{"compound": "CF3COOH adsorbed on Si(100)-(2×1), with one Cl on each dimer atom", "system": "coverage 0.85 per nm², reacted: 1 of its O on 1 Si, 1 of its C on 1 Si, inserted into a surface bond, and in the surface 1 Si-Si bond opened", "method": "rev-vdW-DF2//r²SCAN+rVV10", "remark": "not checked against measurements; other products may be lower", "reactive adsorption energy from the gas (negative if exothermic) [eV]": -0.22}